Calculated properties

When Ni on Ge's site in rutile GeO2 in P42/mnm (charge -1, spin 1/2, about D2h symmetry, nucleus: Ge with 6 O at 1.87 to 1.94 Å, 3.4 Å from the atom with the most spin, mean of 4 alike) is calculated with r²SCAN on HSE06 geometries (remark: the isotropic part lacks core polarization), the a_iso(⁷³Ge) is -1.64 MHz and the anisotropic ⁷³Ge hyperfine coupling constant b (A∥ = a + 2b) is -0.06 MHz.
We ran PBEsol on HSE06 geometries on substitutional Cd in Ge (at the measured lattice, charge -1, spin 1/2, about Cs symmetry, nucleus: Ge with 3 Ge at 2.42 to 2.43 Å and 1 Cd at 2.58 Å, with the most spin) (remark: probably depends on the cell's size; sensitive to the k-mesh; the isotropic part lacks core polarization) and found that its a_iso(⁷³Ge) is -19.1 MHz and its anisotropic ⁷³Ge hyperfine coupling constant b (A∥ = a + 2b) is -7.02 MHz.
When a Ta dopant on a Si site in zinc blende SiGe in F-43m, no. 216 (an ordered alloy, charge 0, spin 1/2, about D2d symmetry, nucleus: Ge with 4 Si at 2.40 Å, 8.21 Å from the atom with the most spin, mean of 8 alike) is calculated with DD-PBE0 on HSE06 geometries (remark: the isotropic part lacks core polarization), the a_iso(⁷³Ge) is -0.74 MHz and the anisotropic ⁷³Ge hyperfine coupling constant b (A∥ = a + 2b) is -0.03 MHz.